Calculated properties

Compound  Symmetry  Method  Remark  Mixing energy relative to MnB and FeB in the I41/amd structure [meV/atom]
Mn3FeB4  Pc  r2SCAN  doubtful: it includes the strain energy of another functional's geometry  -24.60